LiAsSe2 (space group C2/m) by PET-MAD-S 1.6 (machine-learned potential) => G_Hill 14.80 GPa, isotropic Young's modulus in the Voigt–Reuss–Hill (VRH) scheme 36.18 GPa, Poisson's ratio (Voigt–Reuss–Hill average) 0.222, isotropic aggregate V_P 3.055 km s⁻¹, aggregate shear-wave velocity V_S 1.825 km s⁻¹, Debye temperature from elastic constants 213.3 K
ordered ZnS0.8Te0.2 (space group I-4m2, tetragonal) by Stillinger-Weber (force field) => G_Hill 26.64 GPa, isotropic Young's modulus in the Voigt–Reuss–Hill (VRH) scheme 72.60 GPa, elastic constant C11 159.6 GPa, elastic constant C12 62.00 GPa, elastic constant C13 67.60 GPa, elastic constant C33 99.34 GPa
TaHf2Si9C12 (space group P31m, trigonal) by PET-OMat-S (machine-learned potential) => G_Hill 90.41 GPa, isotropic Young's modulus in the Voigt–Reuss–Hill (VRH) scheme 233.2 GPa, largest normal-mode wavenumber at the simulation cell's Brillouin-zone center 847.3 cm⁻¹, enthalpy of mixing ΔH_mix from the P3m1 end members TaSi3C4 and HfSi3C4 -9.862 meV per atom
PtPdGeSi (space group Cm, monoclinic) by MACE-MPA-0 (machine-learned potential) => G_Hill 51.95 GPa, isotropic Young's modulus in the Voigt–Reuss–Hill (VRH) scheme 139.3 GPa, largest normal-mode wavenumber at the simulation cell's Brillouin-zone center 337.8 cm⁻¹, enthalpy of mixing ΔH_mix from the Cm end members Pd2GeSi and Pt2GeSi -11.89 meV per atom